Calculated properties

the reaction NH* → H* + N* on Ru(10-15) by harmonic transition-state theory on r2SCAN+rVV10//rev-vdW-DF2 (remark: the same calculation in rev-vdW-DF2 missed its lab check on barriers) → log10 of the rate constant of the forward reaction in s⁻¹ at 200 °C 3.2, log10 of the rate constant of the forward reaction in s⁻¹ at 300 °C 4.9, log10 of the rate constant of the forward reaction in s⁻¹ at 400 °C 6.2, log10(k_rev/s⁻¹) at 300 °C, per site at unit coverages 0.9
surface reaction acac(ads) → CH3CCHC(CH3)O(ads) + O(ads) on Mo(110), acac: acetylacetonate by harmonic transition-state theory on RPBE//rev-vdW-DF2 → log10 of the rate constant of the forward reaction in s⁻¹ at 200 °C 9.0, log10 of the rate constant of the forward reaction in s⁻¹ at 300 °C 9.7, log10 of the rate constant of the forward reaction in s⁻¹ at 400 °C 10.2, log10(k_rev/s⁻¹) at 300 °C, per site at unit coverages -5.4